Calculations on AgHg₂InTe₄ (I4̄2m) with r2SCANh yield a volume of 34.5 Å³ per atom.